Computed values

| crystal | space group | case | functional | result |
|---|---|---|---|---|
| AsBa<sub>5</sub>BiO<sub>2</sub> | Cm | - | PBEsol | E<sub>form</sub> -1.72 eV per atom |
| ordered Y<sub>4</sub>FeIn<sub>0.5</sub>Ga<sub>2.5</sub> | I4/mmm | using the Sc<sub>8</sub>Fe<sub>2</sub>InGa<sub>5</sub> cell parameters | r2SCAN | ⟨d<sub>NN</sub>⟩ 2.841 angstrom; mean distance between the Y site and its first-shell neighbors 3.032 angstrom |